Compound	Symmetry	Method	Result
Mo3Se2S2	P1	HSE06	calculated band gap 0.0 eV
TmRu2Ge2	I4/mmm	r²SCAN	interband ε2 (3 eV) 9.6; interband ε2 (5 eV) 9.4
Ca2YPt4Ge3	P-4m2	r²SCAN	colour CIELAB (L*) 73; colour CIELAB (a*) -4; colour CIELAB (b*) 5; colour CIELAB (C*) 6
double perovskite LiNd2OsO6	-	r²SCAN	mean electron effective mass 3.40 m_e